Calculated properties

With GGA-PBE, we obtain for Ba2CaTi3O9 in P4/mmm (remark: doubtful) a direction-averaged hole mass mh (harmonic mean) of 1.260 m0.

Calculations on Mg2GeSiO6 in R3 with GGA-PBEsol yield a direction-averaged hole mass mh (harmonic mean) of 2.250 m0, a Hill shear modulus of 111.6 GPa, a VRH Young's modulus of 279.9 GPa, an elastic stiffness coefficient c11 of 395.6 GPa and an elastic stiffness coefficient c12 of 144.2 GPa.

With GFN1-xTB (tight binding), we obtain for GeSi5 in P3m1 (-1% biaxial strain in the (0001) plane) a direction-averaged hole mass mh (harmonic mean) of 0.360 m0, a strain energy Es of 2.574 meV per atom and a mean in-plane stress σ∥ (positive = tensile) of -1.871 GPa.

Calculations on BaAl2HfO6 in P4/mmm (P = 6 GPa) with GGA-PBE (remark: doubtful) yield a direction-averaged hole mass mh (harmonic mean) of 2.005 m0.

Calculations on BaCaZr2O6 in P4/mmm (at the lattice parameters of BaSrZr2O6) with GGA-PBE (remark: doubtful) yield a direction-averaged hole mass mh (harmonic mean) of 1.283 m0.

Calculations on HfWO5 in I4mm with GGA-PBEsol (remark: doubtful) yield a direction-averaged hole mass mh (harmonic mean) of 1.560 m0.

With rev-vdW-DF2, we obtain for Ge2SSe in Pmn21 (-0.5% biaxial strain in the (010) plane) a direction-averaged hole mass mh (harmonic mean) of 0.281 m0.

Calculations on InI in Cmcm (-1.6% [010] uniaxial strain) with GGA-PBEsol (remark: doubtful) yield a direction-averaged hole mass mh (harmonic mean) of 0.185 m0.

With r²SCAN, we obtain for InGaAl2Sb4 in P1 (P1-ordered, unlike-pair fraction 54%) a direction-averaged hole mass mh (harmonic mean) of 0.129 m0 and an energy measured from that of the Cm ordering with an unlike-pair fraction of 46% of 1.539 meV per atom.

Calculations on Zn3InGaO6 in R3m ((0001) plane strained biaxially by +3.6%, remaining dimensions unchanged) with DFT-LDA yield a direction-averaged hole mass mh (harmonic mean) of 0.982 m0, a strain energy Es of 33.29 meV per atom and a mean in-plane stress σ∥ (positive = tensile) of 11.83 GPa.

Calculations on AgBiF4 in R-3m (on the lattice of NaBiF4) with PBE+D3 (remark: doubtful) yield a direction-averaged hole mass mh (harmonic mean) of 3.606 m0.

With r²SCAN+D3(BJ), we obtain for AlF3 in Pm-3m (-2% biaxial strain in the (001) plane) (remark: doubtful) a direction-averaged hole mass mh (harmonic mean) of 2.246 m0.

Calculations on HfZrO4 in Pc (ε_biax = -0.8% in the (001) plane) with GGA-PBEsol yield a direction-averaged hole mass mh (harmonic mean) of 1.942 m0, a strain energy Es of 2.021 meV per atom and a mean in-plane stress σ∥ (positive = tensile) of -3.336 GPa.

Calculations on Ti2GeO6 in C222 with GGA-PBE (remark: doubtful) yield a direction-averaged hole mass mh (harmonic mean) of 2.336 m0.

With PW91, we obtain for NaBiS2 in R-3m ((0001) plane strained biaxially by +1.6%, remaining dimensions unchanged) a direction-averaged hole mass mh (harmonic mean) of 0.819 m0.

Calculations on Y3Ga2Al3N8 in Pm with DFT-LDA yield a direction-averaged hole mass mh (harmonic mean) of 1.481 m0.

Calculations on Pb7SSe3Te3 in Cm with GGA-PBEsol (remark: doubtful: the gap is so narrow that the bands may be inverted) yield a direction-averaged hole mass mh (harmonic mean) of 0.110 m0.

Calculations on InGa5N6 in Cm (+3% [100] uniaxial strain) with GGA-PBEsol yield a direction-averaged hole mass mh (harmonic mean) of 0.368 m0, a strain energy Es of 8.076 meV per atom and a uniaxial tensile stress (negative in compression) of 7.300 GPa.

With r²SCAN+D3(BJ), we obtain for HfSSe in P3m1 (+3% biaxial strain in the (0001) plane) (remark: doubtful) a direction-averaged hole mass mh (harmonic mean) of 0.314 m0.

With GGA-PBE, we obtain for Al5As3Sb2 in C2 a direction-averaged hole mass mh (harmonic mean) of 0.223 m0.

With GFN1-xTB (tight binding), we obtain for AlB5N6 in P-62m (remark: doubtful) a direction-averaged hole mass mh (harmonic mean) of 1.473 m0.

Calculations on Pb2ZrHfO6 in Fm-3m with GGA-PBE yield a direction-averaged hole mass mh (harmonic mean) of 0.456 m0.

Calculations on LaLu2AlO6 in P3m1 with GGA-PBE (remark: doubtful) yield a direction-averaged hole mass mh (harmonic mean) of 5.284 m0.

Calculations on CrO3 in Ama2 (uniaxial ε_[100] = +3%, ε⊥ = 0) with optB88-vdW (remark: doubtful) yield a direction-averaged hole mass mh (harmonic mean) of 2.225 m0.

Calculations on AlB3P4 in P-43m with r²SCAN yield a direction-averaged hole mass mh (harmonic mean) of 0.284 m0.

With PW91, we obtain for Cs2TeSe2 in Cmc21 (-0.8% [010] uniaxial strain) a direction-averaged hole mass mh (harmonic mean) of 1.632 m0.

With rev-vdW-DF2, we obtain for PbMgSSe in P-6m2 (at the lattice parameters of PbCdSSe) a direction-averaged hole mass mh (harmonic mean) of 0.581 m0.

Calculations on Ba2SrSn3O9 in P4/mmm with GGA-PBEsol (remark: doubtful) yield a direction-averaged hole mass mh (harmonic mean) of 1.138 m0.

With r²SCAN, we obtain for InAlN2 in P3m1 (-1.5% [0001] uniaxial strain) a direction-averaged hole mass mh (harmonic mean) of 0.558 m0.

Calculations on Cd4HgS5 in Imm2 with DFT-LDA yield a direction-averaged hole mass mh (harmonic mean) of 0.171 m0, a Hill shear modulus of 17.85 GPa and a VRH Young's modulus of 49.03 GPa.

With GGA-PBEsol, we obtain for Sc2TeO6 in R-3 (remark: doubtful) a direction-averaged hole mass mh (harmonic mean) of 3.528 m0.

Calculations on Mg3SSeTe in Imm2 with GGA-PBE (remark: doubtful) yield a direction-averaged hole mass mh (harmonic mean) of 0.727 m0.